Mg7 Mo16 O32 Pt1 in P1, #1 was studied in r2SCAN+U, where its bulk modulus equals 153 GPa.

Ba3 In1 N1 in Pm-3m, #221 was studied in r²SCAN, where its bulk modulus equals 31 GPa.

Within r²SCAN, Sb3 Sn3 Ti10 in P-62m, #189 is found to have a bulk modulus of 115 GPa.

tetragonal SrTiO3 was studied in r²SCAN, where its bulk modulus equals 187 GPa. In experiments on SrTiO3 (cubic perovskite, Pm-3m), the bulk modulus is 174 GPa (adiabatic).

Within r²SCAN, Al8 Fe4 Tb1 in I4/mmm, #139 is found to have a bulk modulus of 119 GPa.

Within r²SCAN, Ge32 Nb1 Si31 in P-43m, #215 is found to have a bulk modulus of 83 GPa.

Pd2 Th5 in C2/c, #15 was studied in LDA, where its bulk modulus equals 83 GPa.

As3 Sr1 Th2 in Immm, #71 was studied in r2SCAN+rVV10, where its bulk modulus equals 83 GPa.

Pd2Cu2H in P4/mmm was studied in r²SCAN, where its bulk modulus equals 169 GPa.

Within r2SCAN+U, O32 V1 Zr15 in P1, #1 is found to have a bulk modulus of 202 GPa.

Within r²SCAN, NaBa3SbO6 in R-3c is found to have a bulk modulus of 90 GPa.

Fe3 O8 Sr2 Y1 in P4/mmm, #123 was studied in r²SCAN, where its bulk modulus equals 147 GPa.

Within r²SCAN, Ca2MgAsN in P21/m is found to have a bulk modulus of 56 GPa.

Within r2SCAN+rVV10, Ca1 Co2 Si3 in Cmcm, #63 is found to have a bulk modulus of 147 GPa.

Within r2SCAN+rVV10, Ba1 Ge3 in P63/mmc, #194 is found to have a bulk modulus of 37 GPa.

Cu3 Se2 Te2 V1 in Cmm2, #35 was studied in r2SCAN+rVV10, where its bulk modulus equals 40 GPa.